Simulation summary

Compound  Space group  System  Method  Remark  Result  expt.
hexagonal Y2O3  No. 164  -  DFT-PBE  -  static dielectric constant ε0 21.8  Y2O3 (cubic, Ia-3): static permittivity 15
CrB-type YSi  -  -  DFT-PBEsol  -  average volume per atom 21.1 Å³/atom  -
face-centered cubic Al  -  -  DFT (r2SCAN)  -  D(EF) 0.361 states/eV per atom; Fermi-surface average of vF 15.05 10⁵ m/s  -
SnCdSeTe  No. 6  -  r2SCAN+rVV10  -  theoretical density 6.586 g/cm3; mean nearest-neighbour (NN) spacing 2.880 Å; a 4.312 Å; b lattice parameter 4.259 Å; cell length c 12.02 Å; lattice angle β of the conventional cell 90.02 deg  -
Co4Ni3Cu  Pmmm  -  EAM (force field)  without LO-TO splitting  maximum zone-center phonon frequency (no LO-TO splitting) 314 cm⁻¹  -
HfSiO4  No. 69  ε_biax = +1.2% in the (100) plane  DFT-PBEsol  -  CBM effective mass 0.82 mₑ  -
Ru3NiGeSi3  No. 6  -  PET-OMat-S (machine-learned potential)  -  average volume per atom 13.7 Å³/atom  -
ordered Hf0.25Ti0.75Si  No. 11  P21/m-ordered, unlike-pair fraction 40%  RPBE  doubtful: it includes the strain energy of another functional's geometry  formation energy per atom -0.73 eV atom⁻¹  -
ordered Sb2Se0.5S0.5  No. 7  -  rVV10  -  density of states within about 0.4 eV of the Fermi energy 0.478 states/eV per atom  -
SbNbO4  No. 65  -  DFT-PBE  doubtful: the gap is so narrow that the bands may be inverted  CBM effective mass 0.21 mₑ  -
MoSiAs  No. 129  -  DFT-PBEsol  -  density of states within about 0.2 eV of the Fermi energy 0.571 states/eV per atom  -
ordered NiGe0.375Si0.625  No. 8  -  PET-OMat-S (machine-learned potential)  -  formation energy per atom -0.39 eV atom⁻¹  -